- β-Si3N4(10-10) slab capped with 4.5 NH2/nm² and 4.5 NH/nm², etch step (*N)SiF3 + HF(g) → *NH + SiF4(g) (HF breaking the last Si-N back bond, with a neighbouring group of the surface as the proton's relay; once the site has reacted with 2 HF; the site also has a dative bond to *NH2), in-plane cell area of 1.32 nm²: RPBE//r2SCAN+rVV10 (remark: not checked against measurements) energy of adsorption before reaction (negative = favourable) -0.41 eV, ΔE (separated reactants → separated products) -1.07 eV, energy of reaction from infinitely separated reactants to surface-bound products prior to desorption -0.84 eV, desorption energy of the gas-phase product -0.23 eV
- c-BN, Pt substituting for B (PtB): DD-RSH-CAM (remark: spin-orbit coupling matters here, and is left out; less sure for a partly filled d or f shell; a charge may not be stable) trap level Et − Ev (3+/2+) 0.05 eV, trap depth Ec − Et (3+/2+) 6.49 eV
- sapphire (Al2O3), Hf-Si pair (HfAl–SiAl), defect charge -1, electron spin 1/2, point symmetry ~C3: HSE06 (remark: this charge is never the stable one) integrated spin density summed over all Al sites 0.04 electrons, integrated spin density summed over all Hf sites 0.04 electrons, integrated spin density summed over all O sites 0.43 electrons, integrated spin density summed over all Si sites 0.48 electrons
- GaN(0001)–Al2SiO5 interface structure, N atom (bonded to 1 Si at 1.79 Å and 3 Ga at 1.98 to 2.03 Å; bonded to the added Si; 1.5 Å into the GaN from the interface at the Ga face (0001) of GaN) at a Ga dangling bond (backed by three N) with Si in place of the Ga (charge +1; spin moment 1 μB; 1.0 Å into the GaN from the interface at the Ga face (0001) of GaN) in a stack: PBEsol ΔSCF on HSE06 geometries (remark: atoms' shifts narrowly missed their lab check; one small model of the interface; the mean of any spin-split line) ΔBE(N 1s) vs. the interior average of defect-free GaN 1.04 eV
- α-quartz SiO2(0001) surface bearing 9.7 F/nm², after uptake of 1.4 HF/nm², cell area 1.44 nm²: r2SCAN+rVV10 (remark: a rebuilt layer, which a real surface needn't reach) average Bader atomic charge before the modification, for lifted surface O bonded to 2 of the added H -1.68 e, post-modification mean Bader charge, lifted surface O bonded to 2 added H -1.16 e
- In-Ga-Zn oxide (amorphous, 3:2:1 metal atomic ratio), O atom (bonded to 1 In, 1 Ga and 1 Zn; to 1 In, 1 Ga and 2 Zn without the defect; 1.85 Å from the defect) at interstitial H (charge +1; as a hydroxyl; nearest metals Zn at 2.4 Å, In at 2.6 Å, Zn at 2.8 Å, Ga at 3.2 Å and Ga at 3.4 Å): HSE06 on r2SCAN geometries (remark: such values missed their lab check; a learned potential made the glass) ¹⁷O C_Q 4.12 MHz
- solid Bi(C5H9O)3 (C5H9O has SMILES CC(C)=CC[O-]), molecules joined by long bonds, space group P21/c, 4 formula units per primitive cell: PBE0-D4//rev-vdW-DF2 (remark: the same calculation in rev-vdW-DF2 missed its lab check on differences between like compounds; the crystal's bond lengths may be wrong, to judge by measurements) electronic sublimation energy (no vibrational corrections) 171.4 kJ mol⁻¹, subl. enthalpy (298 K, ΔE_static − 2RT approximation) 166.5 kJ mol⁻¹, D4 vdW part of the vibrationless sublimation energy 126.3 kJ mol⁻¹
- the reaction SiH3Cl* → SiH2Cl* + H* on Si-terminated PtSi(011) (axes b < a < c) precovered with 17.7 Pt per nm², 1.58 nm² cell: optB88-vdW//rev-vdW-DF2 (remark: the same calculation in rev-vdW-DF2 missed its lab check on clean surfaces' barriers; an adsorbed state may be short-lived; the path may rise further; only an estimate, as no saddle converged; further bonds break past the saddle; the top lies below the separated reactants or products) reverse barrier referenced to the products adsorbed separately 1.14 eV
- reaction SiHCl3* → SiHCl2* + Cl* on Si-terminated tetragonal MoSi2(112) precovered with 8.1 CO per nm², A = 1.24 nm²: r2SCAN+rVV10//rev-vdW-DF2 (remark: the same calculation in rev-vdW-DF2 missed its lab check on clean surfaces' barriers; the layer has a lower arrangement that the search missed; the barrier may be too high, as the path starts above the reactants' lowest state; the surface itself rearranges; counts from the reactant's rearranged layer; the top may be too high, as its layer is in a higher form than the reactant's; may include a further rebuilding of the surface; a lower path, on which other bonds change too, may exist; it binds differently on the clean surface) coverage-induced shift of the transition-state energy from its clean-surface value, both relative to the gas phase 1.30 eV
- monoclinic ZrO2 (P21/c, no. 14), Ti substituting for Zr (TiZr), total spin moment of 1 μB in the -1 charge state and 2 μB in the -2 charge state: r2SCAN (remark: one charge would lose its carrier to a band; such energies were too low in their lab check) vertical electron photoionization energy of the defect in charge state -2 0.49 eV
- monoclinic Ga2O3, S-Zn pair (SO–ZnGa), charge +1, on the O site with 3 Ga at 1.84 to 1.94 Å and the Ga site with 6 O at 1.94 to 2.07 Å, atom: O with 1 S at 1.71 Å and 2 Ga at 1.96 to 2.18 Å, 1.7 Å from the defect: HSE06 ΔSCF on r2SCAN geometries (remark: such values missed their lab check) O 1s BE shift referenced to the same crystallographic site in the pristine host 2.19 eV, O 1s core-level shift with respect to the site-averaged pristine bulk value 1.96 eV
- rutile SnO2 (P42/mnm, no. 136), Ir substituting for Sn (IrSn), charge +1, spin 1, about D2h symmetry, nucleus: Sn with 6 O at 2.05 to 2.15 Å, 3.73 Å from the atom with the most spin, mean of 4 alike: r2SCAN on HSE06 geometries spin density integrated over the atom's Voronoi cell 0.002 electrons
- CdTe, Hg substituting for Cd (HgCd), charge 0, atom: Cd with 4 Te at 2.84 Å, 4.6 Å from the defect: r2SCAN net Bader charge on Cd in the ground state 0.59 e, Bader charge difference Δq of Cd (defective minus pristine crystal) -0.01 e
- subsurface interstitial O under the Si-terminated ZrSi2(021) surface, axes c < a < b, the most weakly bound atom of an adsorbed layer of 9.8 O atoms/nm² (6 per cell), with the others left on the surface, most stable site 2.58 to 5.16 Å deep: rev-vdW-DF2 signed vertical distance of O above the clean slab's top atoms -4.64 Å, nearest-neighbor O–Si distance 1.66 Å, nearest-neighbor O–Zr distance 2.11 Å, distance between O and its nearest O neighbour in the adsorbed layer 5.12 Å, partial charge on O from Bader analysis -1.50 e
- SiH4 adsorbed on Si-terminated Mo3Si(110) precovered with 5.9 I per nm², 1.35 nm² cell: RPBE//rev-vdW-DF2 (remark: a rough estimate, and no saddle) barrier to passage of the molecule through the surface layer, measured from the gas phase 1.93 eV
- amorphous WO3 network, one H2 molecule: PBE0-D3(BJ) on r2SCAN+rVV10 geometries (remark: not checked against measurements; a learned potential made the glass; its cells are open ones, with large voids; in some cells a lower path may be missing, or the top is approximate, as no saddle converged) permeation energy barrier ΔE_perm (top of the easiest pathway through the glass, with the free gas as zero), median value for 3 cells -0.07 eV
- amorphous In-Ga oxide (In:Ga = 1:5), O atom (neighbours Ga at 1.95 Å (which has 4 O), Ga at 1.98 Å (5 O), Ga at 2.01 Å (5 O), Ga at 2.27 Å (5 O); 3.87 Å from the defect) at an O vacancy (charge +2; the missing O was bonded to 1 In and 2 Ga; nearest metals Ga at 2.4 Å, Ga at 2.6 Å, In at 2.6 Å, In at 3.0 Å and Ga at 3.1 Å): r2SCAN with half a core hole (remark: such values missed their lab check; a learned potential made the glass; includes a lasting rearrangement of the glass) O K-edge onset energy relative to that of the same atom in the defect-free cell 0.41 eV, E_centroid(with defect) − E_centroid(without defect) for the same atom's O K-edge absorption -0.60 eV
- amorphous GeS2 network, reaction S-S + HBr → S-Br + H-S of one molecule with one S-S bond, at one 2.06 Å bond picked as typical, with the attacked S bonded to 2 S, and the leaving S to 1 S and 1 Ge at an angle of 96° to the bond: rev-vdW-DF2 on r2SCAN+rVV10 geometries (remark: the same calculation in r2SCAN+rVV10 missed its lab check on reaction energies; a learned potential made the glass) product-state energy with the free molecule plus empty glass as the zero of energy (negative = more stable) 0.62 eV
- aqueous [Cd(C2H5O7P2)(H2O)4]⁻, octahedral, singlet, ligand bound by 2 phosphoryl O, protonated at alcohol O and phosphoryl O; ligand, in any protonation state: 1-hydroxyethane-1,1-diphosphonate: ωB97M-V/SMD//B3LYP-D4 with 12 explicit outer waters total outer-water charge (IAO) -0.26 e
- adsorbed Ti monomer at a type-B step (triangular microfacet) on Mg(0001): transition-state theory on r2SCAN+rVV10 (remark: this method missed its lab check on barriers; the adatom is metastable, as it's lower once it enters or rearranges the surface; only a scale, as the barrier is under 3 kT) ledge-diffusion hop rate per path along the step bottom at 400 °C 1.6e+11 s⁻¹
- Hf(CH3O) adsorbed on Si-terminated HfSi(210) (axes b < c < a): rev-vdW-DF2 Bader net charge Q_ads 0.28 e, ΔΦ (after minus before adsorption) at one adsorbate per 1.07 nm² -0.91 eV, upper end of the adsorbate's harmonic vibrational spectrum 2994 cm⁻¹
- AlN, Ge-N pair (Ge_Al–N_i), charge -2, Cs symmetry, local vibrational mode: the 2nd highest of 2: r2SCAN (remark: may lie within the host's longitudinal optical band) fraction of the mode's kinetic energy localized on the defect's N atom 0.44, fraction of the mode's kinetic energy on an N atom 2.46 Å from the defect N (larger fraction of 2 such atoms) 0.18, fractional contribution to the mode kinetic energy from the lesser contributor of 2 nitrogen atoms 2.46 Å from the defect's nitrogen 0.17, fractional contribution to the kinetic energy of the mode from one nitrogen atom located 2.38 Å from the defect nitrogen 0.04, fraction of the mode's kinetic energy on a Ge atom 1.77 Å from the defect's N atom 0.03, vibration angle of the defect's N atom with respect to the c-axis 40 °
- the first transition state in the aqueous cleavage of the Si-O bond of Si(OSiH3)3-OH (a cluster model of SiO2) by NH2O⁻, 3 further explicit waters, etchant at 1 mol/L, associative path; at this point: Si-O forms and H transfer: ωB97M-V/SMD//B3LYP-D4 Wiberg index of the scissile Si–O bond to the leaving group 0.78, IAO charge on the central Si atom 1.88 e, net atomic charge of the leaving O from IAO population analysis -0.92 e, bond order (Wiberg) of the nascent Si–O bond 0.18
- stepped Ru(10-15) with one top-plane Ru atom replaced by Mg: rev-vdW-DF2 (remark: this method missed its lab check on pure metals) formation energy of substitutional Mg on the Ru site (referenced to the elemental solids) -1.48 eV, segregation energy E_seg with respect to the same type of site at a depth of 3.9 Å (negative if this site is favoured) -1.95 eV